We ran r2SCAN on diffusion of the pair of substitutional Ta and a vacancy on Ni sites in bulk CsCl-type NiAl (remark: not checked against measurements) and found that its diffusion barrier is 2.76 eV. We ran RPBE on diffusion of the O interstitial or interstitialcy along the (11-22) twin boundary in WC-type TaN (remark: not checked against measurements) and found that its migration barrier along [11̄00] is 2.32 eV, its migration barrier along [112̄3̄] is 0.48 eV, its lowest-direction migration energy relative to bulk is -3.29 eV and its migration barrier in the easiest direction minus the bulk's, plus the segregation energy is -6.92 eV.